Simulation summary

DFT-r2SCAN gives Ir3Rh3Mg2B4 [#6] an electrons per atom (filled shells, Rh 4d) of 8.3, a band centre from the Fermi level (filled shells, Rh 4d) of -3.33 eV, an electrons per atom (filled shells, Ir 5d) of 8.0, a band centre from the Fermi level (filled shells, Ir 5d) of -3.62 eV, an electrons per atom (filled shells, B 2p) of 2.5 and a band centre from the Fermi level (filled shells, B 2p) of -4.96 eV.

DFT-r2SCAN predicts that TiTaN [Pnma] has an electrons per atom (filled shells, Ti 3d) of 2.6, a band centre from the Fermi level (filled shells, Ti 3d) of -2.84 eV, an electrons per atom (filled shells, Ta 5d) of 3.8, a band centre from the Fermi level (filled shells, Ta 5d) of -2.34 eV, an electrons per atom (filled shells, N 2p) of 4.1 and a band centre from the Fermi level (filled shells, N 2p) of -5.84 eV.

DFT-r2SCAN predicts that Ga2RaSb2O7 [#155] has an electrons per atom (filled shells, Ga 4s) of 0.5, a band centre from the valence band top (filled shells, Ga 4s) of -5.70 eV, an electrons per atom (filled shells, Ga 4p) of 0.8, a band centre from the valence band top (filled shells, Ga 4p) of -3.39 eV, an electrons per atom (filled shells, Sb 5s) of 1.4 and a band centre from the valence band top (filled shells, Sb 5s) of -5.69 eV.

r2SCAN+rVV10 predicts that PuAc3K3Se8 [#166] has an electrons per atom (filled shells, K 3p) of 6.0, a band centre from the valence band top (filled shells, K 3p) of -12.91 eV, an electrons per atom (filled shells, Ac 6d) of 1.7, an electrons per atom (filled shells, Ac 5f) of 0.4, a band centre from the valence band top (filled shells, Ac 5f) of -1.95 eV and an electrons per atom (filled shells, Pu 6d) of 2.3.